We ran DFT-r2SCAN on GaAl4Sb5O20 (space group Cmmm) and found that its largest principal effective mass of holes is 2.63 m₀, its splitting between the top two valence bands at the VBM is 0.32 eV, its minimum CB to CB+1 separation ΔE_min around the CBM is 0.58 eV, its smallest separation ΔE_min to the next band for near-edge hole states is 0.08 eV, its energy of the lowest opposite-spin conduction state above the conduction band minimum is 0.00 eV and its magnitude of the exchange splitting of the valence band edge is 0.00 eV.
When Zr3Sb (space group Pm-3n) is calculated with r²SCAN+rVV10, the magnetic moment per atom is 0.00 μB/atom.
We ran DFT-HSE06 on SrHg2F4 (space group R-3m) and found that its calculated band-gap energy is 2.34 eV.
We ran DFT-HSE06 on Pb3In2Se6 (space group C2/m) and found that its calculated band-gap energy is 0.36 eV.
When ZnSb2Br2 (space group R-3m) is calculated with rev-vdW-DF2, the average volume per atom is 30.3 Å³ per atom.
When MgTlSb (space group Pnma) is calculated with r²SCAN, of the electrons alone, the linear birefringence is 0.317 and the index of refraction is 4.445.
We ran DFT-HSE06 on paraelectric hexagonal YGaO3 and found that its calculated minimum vertical gap between the valence and conduction bands is 4.68 eV and its density ρ is 5.57 g/cm3.
We ran vdW-DF-cx on NbReO6 (space group I4mm) and found that its average volume per atom is 14.2 Å³ per atom.